DFT results

ωB97X-D3(BJ) predicts that the transition state of the gas-phase abstraction Rh(Me-amd)(CO)2 + CH3 → Rh(CH3NC(CH2)NCH3)(CO)2 + CH4 (doublet path; Me-amd: N,N'-dimethylacetamidinate) has an interatomic distance R(C-H) of the cleaving bond of 1.30 Å, an order of the breaking carbon-hydrogen bond from Mayer analysis of 0.54, a length of the forming C–H bond of 1.39 Å and a Mayer bond order of the developing carbon–hydrogen bond of 0.50.